First-principles data

According to r2SCAN, FeGaRh₂ in Fm-3m, #225 has a largest atomic magnetic moment of 3.42 μB, a magnetization of 0.97 T, an absolute spin polarisation at the Fermi level of 76 % and an energy change from FM to the most stable non-FM ordering of 115 meV per magnetic atom.
At the r2SCAN level, Hg₂Se₄Si in I-4, #82 shows a ρ of 6.65 g cm⁻³, an energy relative to competing phases of -2 meV/atom and a cohesive energy (E_coh) of 2.62 eV per atom.
According to HSE06, Li2TiSnO2(AsO4)2 in P21/m has a computed lowest direct bandgap of 4.77 eV.
According to r2SCAN, TaSbO5 in P21/c has a shear modulus G of 84 GPa and a Young's modulus of 211 GPa.